Crystal; Symmetry; lab value; Functional; Result
zinc sulfide ZnS; P6_3mc, #186; ZnS (sphalerite, F-43m): band gap 3.6 eV (at Γ); HSE06@PBE; calculated minimum direct energy gap 3.320 eV
HfZr2SiO8; Amm2; -; LDA; average electron effective mass 0.80 m0
calcium ruthenium titanium oxide CaRu2TiO6; R32, #155; -; GGA-PBE; calculated energy gap 0.00 eV
strontium indium phosphide SrInP; P-6m2, #187; -; GGA-PBE; enthalpy of formation -0.50 eV atom⁻¹